Within r2SCAN meta-GGA, monoclinic Mn1 Nb1 Ni4 [No. 12] is found to have a cell volume per atom of 12 Å3/atom.
Within r2SCAN+rVV10, monoclinic Ac2 Cs3 Se6 Tm1 [No. 12] is found to have a cell volume per atom of 36 Å3/atom.